tetragonal lanthanum bismuth oxide La2BiO2 (#139), r2SCAN-relaxed structure
functional: PBEsol
ρλ along the a axis at constant λ: 19.4 ×10⁻¹⁶ Ω m²
c-axis ρ₀λ figure of merit in the constant-mean-free-path approximation: 15900 ×10⁻¹⁶ Ω m²
product of bulk resistivity and electron mean free path ρ0λ (constant λ, conductivity averaged over directions): 29.0 ×10⁻¹⁶ Ω m²

an isolated pair of neutral K and Co atoms, lowest electronic state found, spin-unrestricted
functional: scalar-relativistic r2SCAN
number of unpaired electrons (nα − nβ) at r = 1.1 Å: 0.00
number of unpaired electrons (nα − nβ) at r = 1.2 Å: 0.00
number of unpaired electrons (nα − nβ) at r = 1.3 Å: 0.00
number of unpaired electrons (nα − nβ) at r = 1.4 Å: 0.00
number of unpaired electrons (nα − nβ) at r = 1.5 Å: 0.00
number of unpaired electrons (nα − nβ) at r = 1.6 Å: 2

amorphous InGaZnO4 generated with a cooling rate of 270 K/ps, O atom (bonded to 1 In, 1 Ga and 1 Zn; 2.75 Å from the defect) at an O vacancy (charge +2; the missing O was bonded to 2 In and 2 Zn; nearest metals Zn at 1.6 Å, Zn at 1.9 Å, In at 2.5 Å, In at 2.6 Å and Ga at 3.0 Å)
functional: r2SCAN
remark: not checked against measurements; a learned potential made the glass; includes a lasting rearrangement of the glass; without the cell's charged background, about 0.2 eV higher per unit of positive charge; with the core hole its sign may differ
O 1s XPS binding energy shift (initial-state approximation) referenced to the mean of all O sites in the defect-free film: -0.36 eV
initial-state contribution to the O 1s binding energy shift, referenced to the same atom with no defect present: 0.04 eV

H at an interstitial site in amorphous In-Zn oxide (In:Zn = 1:5 at. ratio)
functional: DD-PBE0
remark: a learned potential made the glass; leaves out levels buried in the valence band
σ(occupied KS H level) over sites, q = -1: 0.22 eV

gas-phase dissociative electron attachment e⁻ + Ir(iPr-amd)(CO) → Ir(iPr-amd)⁻ (rearranged) + CO, iPr-amd: N,N'-diisopropylacetamidinato
functional: B2GP-PLYP-D3(BJ)//ωB97X-D3(BJ)
remark: not checked against measurements; includes a large, rough spin-orbit shift; a ground state's spin is unsure; spin-contaminated
thermochemical threshold at 0 K: 2.85 eV

alpha-quartz silica (#154), H_i-Mg_Si associate, M_tot = 1 μ_B at q = 0, M_tot = 0 μ_B at q = -1
functional: DD-r2SCAN
remark: such values missed their lab check
structural relaxation energy of the q = 0 state from the atomic positions of the q = -1 state: 1.66 eV
mean number of phonons emitted (Huang–Rhys factor) on relaxing in charge state 0 from the charge -1 geometry: 44
effective phonon energy ħΩ in charge state 0, along the 0/-1 configuration coordinate: 32 meV
structural relaxation energy of the q = -1 state from the atomic positions of the q = 0 state: 1.88 eV
mean number of phonons emitted (Huang–Rhys factor) on relaxing in charge state -1 from the charge 0 geometry: 48
effective phonon energy ħΩ in charge state -1, along the 0/-1 configuration coordinate: 34 meV

Co_5/TaC(100) (clean surface), most stable structure located, not reacted with the substrate
functional: r2SCAN+rVV10
remark: this method missed its lab check; a larger cell may hold a lower, longer shape; the reference is hcp Co, though this method puts fcc lower
formation energy per atom with respect to bulk metal: 0.92 eV

1,3-dimethylimidazol-2-ylidene adsorbed on TiN(111), with a full layer of O in the places of the next N, coverage 1.08 per nm², intact
functional: r2SCAN+rVV10
remark: an idealized termination; a bond of the surface opens
deformation energy of the substrate: 1.42 eV
adsorbate distortion energy: 0.14 eV
interaction energy between the deformed adsorbate and the deformed surface: -3.39 eV
nonlocal dispersion contribution to the adsorption energy: -0.31 eV

Sn_In with added H near the a-HfO2/a-In2O3 interface, distance from interface 1 into the amorphous In2O3: 3.0 Å
functional: HISS
remark: one site in one model; shallow levels aren't counted; includes a wider rearrangement of the stack
stable defect charge at EF − EV = 0, with EV that of a-In2O3: 4 e
most stable charge state when EF lies at the CBM of a-In2O3: 2 e

cleavage of chlorine from surface-bound Al(CH3)2Cl, with Al(CH3)2 and Cl both staying adsorbed, on θ-CuAl2(001) terminated by aluminum
functional: rev-vdW-DF2
remark: this method puts whole depositions too far uphill
ΔEr (each adsorbed species calculated separately): 0.34 eV

free-standing (100) slab of monoclinic (P21/c) Hf0.5Zr0.5O2 with 6 cation layers, Hf/Zr alternating plane by plane, εxx = εyy = +1.5%, unpassivated
functional: one-shot HSE06 on r2SCAN+rVV10 orbitals and geometries
remark: not checked against measurements; the k-mesh can miss a band edge
Eea relative to the bulk conduction-band edge (mean of both sides): 3.22 eV

insertion reaction SiHCl3 + SiF2 → SiHCl2SiClF2 in the gas phase
functional: transition-state theory with Eckart tunneling on CCSD(T)//ωB97X-D3(BJ)
remark: the same calculation in ωB97M-V missed its lab check on rates; may be far slower at low pressure
log10 of the high-pressure-limit rate constant (cm³ molecule⁻¹ s⁻¹) at 100 °C: -25.2
log10 of the high-pressure-limit rate constant (cm³ molecule⁻¹ s⁻¹) at 200 °C: -23.0
log10 of the high-pressure-limit rate constant (cm³ molecule⁻¹ s⁻¹) at 300 °C: -21.5
log10 of the high-pressure-limit rate constant (cm³ molecule⁻¹ s⁻¹) at 400 °C: -20.4

β-Si3N4(0001) with 6.0 OH and 6.0 NH per nm², carrying the product of O-H* + MoO2Br2 → O-MoO2Br* + HBr, reaction MoO2Br* + H2 → MoHO2* + HBr, 1.50 nm² cell, gas at 10 Pa
functional: transition-state theory on rev-vdW-DF2//r2SCAN+rVV10
remark: not checked against measurements; the reference surface relaxed to a lower form; the slab has a lower form
log10 of the net rate per site in s⁻¹ at 150 °C, ignoring competing reactions: -14.5
log10 of the net rate per site in s⁻¹ at 250 °C, ignoring competing reactions: -11.4
log10 of the net rate per site in s⁻¹ at 350 °C, ignoring competing reactions: -9.2
log10 of the net rate per site in s⁻¹ at 450 °C, ignoring competing reactions: -7.6

c-silicon, O_Si defect, defect charge -1, 1 unpaired spin, O shifted off its lattice site, akin to an interstitial-vacancy complex
functional: HSE06
remark: from a small supercell, whose images affect the defect strongly
smallest eigenvalue of the on-site force-constant matrix of O: 2.3 eV/Å²
middle eigenvalue of the on-site force-constant matrix of O: 5.1 eV/Å²
on-site force constant of O along the stiffest direction: 38.9 eV/Å²

tetragonal zinc orthostannate (#91), Au_Zn defect, Wyckoff position 4c, coordinated by 4 O at an average distance of 1.99 Å
functional: DD-RSH-CAM
remark: the carriers may be the host's own; a charge may not be stable; a further charge may be stable; this method missed its lab check
maximum stable charge state: 3 e

the gas-phase dissociative electron attachment e⁻ + RuH(CO)2 → RuH(CO)⁻ + CO
functional: PBE0-D3(BJ)//ωB97X-D3(BJ)
remark: not checked against measurements; a ground state's spin is unsure
thermochemical threshold at 0 K: 0.91 eV

gas-phase dissociative ionization e⁻ + InEt(hmds) → InEt + hmds⁺ (rearranged) + 2 e⁻, hmds: bis(trimethylsilyl)amido
functional: B2GP-PLYP-D3(BJ)//ωB97X-D3(BJ)
remark: not checked against measurements
thermochemical threshold at 0 K: 7.75 eV

Ga-Zn-O in the amorphous phase (Ga:Zn at. ratio 1:1), O atom (bonded to 2 Ga and 1 Zn; 3.51 Å from the defect) at an O vacancy holding two H (charge +2; as one H on metal and a hydroxyl; the missing O was bonded to 2 Ga and 1 Zn; nearest metals Ga at 1.7 Å, Ga at 2.1 Å, Zn at 2.2 Å, Zn at 3.3 Å and Zn at 3.5 Å)
functional: r2SCAN
remark: such values missed their lab check; a learned potential made the glass
C_Q (e²qQ/h) of ¹⁷O: 5.12 MHz
electric-field-gradient (EFG) asymmetry η: 0.64

gas-phase reaction ZnH(NMe2) → Zn + HNMe2
functional: ωB97M(2)//PBE0-D3(BJ)
remark: not checked against measurements
one-step activation enthalpy at 298 K: 253.9 kJ/mol

SnO2:F (P42/mnm, 1.04% of O sites, [F] = 5.7×10²⁰ cm⁻³), periodic dopants in charge state q = 0, undoped lattice parameters from r2SCAN, w/o SOC
functional: r2SCAN
remark: the same calculation in HSE06 missed its lab check
theoretical energy gap change due to doping, between the band edges of host character: -0.038 eV

(0001)-oriented AlN with NH2 (θ = 0.75) and NH3 (θ = 0.25) on separate top Al atoms, after Br-for-NH2 substitution at an areal density of 9.0 × 10¹⁴ cm⁻², reaction NH2(surface) + HBr(g) → Br(surface) + NH3(g), surface unit cell of 1.00 nm²
functional: RPBE//r2SCAN+rVV10
remark: not checked against measurements; a rebuilt layer, which a real surface needn't reach; the polar slab has an unscreened field
integral reaction energy at this coverage, averaged from zero coverage: -0.52 eV
average reaction energy from 6.0 per nm² to this coverage: -0.29 eV

AbA BcB CaC BcB stacked WSe2 multilayer (layer number N = 4), atomic planes listed from the bottom, A/B/C for anions and a/b/c for cations
functional: r2SCAN+rVV10
remark: not checked against measurements
projected weight of the lowest-energy conduction band state on layer 1 from the bottom: 26 %
projected weight of the lowest-energy conduction band state on layer 2 from the bottom: 39 %
projected weight of the lowest-energy conduction band state on layer 3 from the bottom: 24 %
projected weight of the lowest-energy conduction band state on layer 4 from the bottom: 11 %

gas-phase RuF2(CO) fragmenting into RuF(CO) and atomic fluorine
functional: ωB97M-V//ωB97X-D3(BJ)
remark: not checked against measurements
energy required to break the bond at T = 0 K: 4.29 eV

gas-phase dissociative electron attachment e⁻ + SiF4(NHMe2) → SiF4⁻ + HNMe2
functional: B2GP-PLYP-D3(BJ)//ωB97X-D3(BJ)
remark: not checked against measurements
thermochemical threshold at 0 K: 0.92 eV

Ti(CH3)Cl(ads) on Al3Ti(110) with Al termination
functional: optB88-vdW//rev-vdW-DF2
remark: the same calculation in rev-vdW-DF2 missed its lab check
formation energy relative to Ti(s), CH4(g), HCl(g) and H2(g): -1.67 eV

tetragonal tantalum germanide Ta5Ge3 (#140), r2SCAN-relaxed structure
functional: r2SCAN
ballistic-limit conductance per cross-sectional area, current crossing the (001) plane: 0.296 ×10¹⁵ S/m²
ballistic-limit conductance per cross-sectional area, current crossing the (100) plane: 0.253 ×10¹⁵ S/m²
ballistic-limit conductance per cross-sectional area, current crossing the (110) plane: 0.261 ×10¹⁵ S/m²
ballistic-limit conductance per cross-sectional area, current crossing the (101) plane: 0.296 ×10¹⁵ S/m²
ballistic-limit conductance per cross-sectional area, current crossing the (111) plane: 0.294 ×10¹⁵ S/m²

InGaZnO4:F (R3m, 2.78% substitution on the O site, [F] = 1.4×10²¹ cm⁻³), crystal with Ga and Zn in separate layers, periodic array of neutral dopants, site beside 1 Ga and 3 Zn, at the undoped r2SCAN lattice, site symmetry m, no spin-orbit coupling
functional: HSE06 on r2SCAN geometries
remark: this method missed its lab check; another form is close in energy, and other methods may prefer it
theoretical host band gap change from the same number of free electrons alone (jellium countercharge, no dopant atoms): -0.130 eV
increase in the optical gap ΔEg,opt (undoped host, equal electron density in jellium): 1.257 eV
optical effective mass for the same electron doping modelled by a uniform neutralising background instead of dopants: 0.443 m₀
unscreened ωp of the jellium-compensated pristine host at equal electron concentration: 2.06 eV

anatase titanium dioxide, Mo_i defect
functional: r2SCAN with HSE06 band edges
remark: a lower state may be missing; an unsure finite-size correction
0–0 transition energy for hole capture starting from charge state +5: 1.95 eV
lattice relaxation energy for hole capture by the +5 charge state: 0.87 eV
average vibrational quantum for hole capture by a center of charge +5: 76 meV
lower-bound estimate of the Huang–Rhys parameter S for hole trapping in charge state +5: 11.4
classical barrier for nonradiative hole capture in charge state +5: 0.33 eV
PL band width W(300 K) for hole capture by the +5 state: 0.64 eV

CH3CHC* dissociation to CH2CHC* + H* on the Al3Sc(111) surface exposing both Al and Sc
functional: harmonic transition-state theory on rev-vdW-DF2
remark: this method missed its lab check on barriers
200 °C forward rate constant, log10(k/s⁻¹): 5.9
300 °C forward rate constant, log10(k/s⁻¹): 6.9
400 °C forward rate constant, log10(k/s⁻¹): 7.7
log10(k_rev/s⁻¹) at 300 °C, per site at unit coverages: 8.8

In-Ga-O in the amorphous phase (In:Ga at. ratio 1:1), In atom (bonded to 4 O; to 5 O without the defect; 3.63 Å from the defect) at interstitial H (charge +1; as a hydroxyl; nearest metals Ga at 2.4 Å, In at 2.7 Å, Ga at 3.0 Å, Ga at 3.0 Å and In at 3.1 Å)
functional: HSE06 on r2SCAN geometries
remark: such values missed their lab check, which had only other elements; a learned potential made the glass; the sign means little, as η is near 1
¹¹⁵In quadrupolar coupling constant C_Q: -292 MHz

amorphous Al2O3 film surface with an areal OH density of 7.2/nm², reaction O-H* + Ru(tmm)(CO)3 → O-Ru(CO)3(tmm·H)* (Ru(tmm)(CO)3 = tricarbonyl(trimethylenemethane)ruthenium) at a full inhibitor layer of butylphosphonic acid (bound by BuPO3H2 + OH* → PC4H10O3* + H2O; 5.4 per nm²), less one molecule per cell,, 1.11 nm² surface unit cell
functional: rev-vdW-DF2//r2SCAN+rVV10
remark: not checked against measurements; from a constrained structure, not a true saddle; one patch of a glass that a learned potential made; the reference layer relaxed to a lower form; the slab has a lower form
transition-state energy relative to the separated reactants: 7.18 eV
activation barrier from the adsorbed state: 7.72 eV
ΔETS = ETS(with inhibitor) − ETS(without inhibitor), best site on each surface: 6.49 eV

amorphous Ga2O3, O atom (bonded to 3 Ga; 3.72 Å from the defect) at interstitial H (charge +1; as a hydroxyl; nearest metals Ga at 2.5 Å, Ga at 2.7 Å, Ga at 2.8 Å, Ga at 2.8 Å and Ga at 2.8 Å)
functional: LAK on r2SCAN geometries
remark: such values missed their lab check; a learned potential made the glass
C_Q (e²qQ/h) of ¹⁷O: 3.26 MHz